{"formula": "ZnPbO3", "sg": "R-3", "xc": "DFT-r2SCAN", "energy per atom referenced to the R3c atomic arrangement [meV atom⁻¹]": 27.82}